First-principles data

ZnInGaO4 [R3m], Si_{In} center, ordered structure, charge state +1, phonon-carrier scattering neglected, defect concentration 1×10²⁰ cm⁻³, directionally averaged by r2SCAN + T-matrix and Boltzmann transport (remark: this method missed its lab check on dopants that give free carriers; the defect's scattering is probably a little low; the real, disordered material conducts heat much less well) => lattice thermal conductivity κL at 300 K including only the force-constant perturbation of the defect 22.8 W/(m K)
α-quartz SiO2 [P3221], Ga_{Si}-C_{Si} associate, charge -1, C1 symmetry, local vibrational mode: the 5th highest of 5, in a phonon gap by r²SCAN (remark: may lie within the host's longitudinal optical band) => fraction of the mode's kinetic energy localized on the defect's C atom 0.47, mode kinetic energy fraction on O at 1.42 Å from the defect's C 0.15, mode kinetic energy fraction on O at 1.41 Å from the defect's C 0.08, squared amplitude of the normalized mass-weighted eigenvector on a nearby Si atom (larger value of 2 such atoms) 0.07, mode kinetic energy fraction on O at 1.43 Å from the defect's C 0.07, fraction of the mode's kinetic energy on a nearby Si atom (smaller contribution of 2 such atoms) 0.02